Simulation summary

DFT-r2SCAN run on Ga at the Σ17 (410)[001] symmetric tilt grain boundary in fcc Cu, substituting on the most compressed Cu site, one solute atom per 0.79 nm² (remark: this method missed its lab check) finished: solute segregation energy, referenced to a substitutional site in bulk Cu (negative values favour segregation) = -0.02 eV